Simulation summary

Task: estimate the GGA-PBEsol result for a neutral As-on-Cl antisite (site 3 of 3) in Zn3AsCl3 (space group Pm) (28-atom cell) (remark: doubtful: the moment doesn't fit the electron count, so bands are partly filled on this k-mesh).
Answer: calculated maximum bandgap in the neighbourhood of the Fermi energy 0.628 eV and calculated ε(lowest unoccupied) − ε(highest occupied) 0.000 eV

Q: What does GW (G0W0@HSE06) give for Co substituting for Zn in ilmenite-type ZnGeO3 (space group R-3) (1 in 8)?
A: The calculated maximum bandgap in the neighbourhood of the Fermi energy is 4.117 eV and the calculated ε(lowest unoccupied) − ε(highest occupied) is 4.117 eV.

Task: estimate the HSE result for a neutral native N interstitial in ordered In0.6Ga0.4N (space group R3m) (30-atom cell) (remark: doubtful: the moment doesn't fit the electron count, so bands are partly filled on this k-mesh).
Answer: calculated maximum bandgap in the neighbourhood of the Fermi energy 0.645 eV, calculated ε(lowest unoccupied) − ε(highest occupied) 0.000 eV, total spin moment per cell 1.5 μB and max. atomic spin moment ms 0.509 μB

In experiments on undoped ZnTe (zincblende, F-43m), the band gap is 2.3 eV.
Task: estimate the HSE result for W substituting for Zn in ZnTe (space group P6422) (1 in 12).
Answer: calculated maximum bandgap in the neighbourhood of the Fermi energy 0.591 eV, calculated ε(lowest unoccupied) − ε(highest occupied) 0.591 eV, total spin moment per cell 4 μB and max. atomic spin moment ms 2.780 μB

Q: What does HSE give for a substitutional Sb impurity at the Si site (site 2 of 2) in Y2Mg3Si3N8 (space group Pm) (1 in 6)?
A: The calculated maximum bandgap in the neighbourhood of the Fermi energy is 1.890 eV and the calculated ε(lowest unoccupied) − ε(highest occupied) is 0.000 eV.

Task: estimate the HSE12 result for Sb substituting for S (site 3 of 3) in MgCdSSe (space group P3m1) (1 in 9).
Answer: calculated maximum bandgap in the neighbourhood of the Fermi energy 1.097 eV, calculated ε(lowest unoccupied) − ε(highest occupied) 1.097 eV, total spin moment per cell 1 μB and max. atomic spin moment ms 0.334 μB

Q: What does DFT-LDA give for CdPb2Se2Te (space group P-3m1)?
A: The calculated maximum bandgap in the neighbourhood of the Fermi energy is 0.377 eV and the calculated ε(lowest unoccupied) − ε(highest occupied) is 0.377 eV.

Task: estimate the HSE result for a substitutional Nb impurity at the Ca site in sodalite-type C4A3 (1 in 8).
Answer: calculated maximum bandgap in the neighbourhood of the Fermi energy 3.042 eV, calculated ε(lowest unoccupied) − ε(highest occupied) 1.418 eV, total spin moment per cell 3 μB and max. atomic spin moment ms 1.816 μB